DFT results

Task: estimate the r2SCAN+U result for NaFeF4 (space group Cmcm).
Answer: computed minimum direct band gap 5.06 eV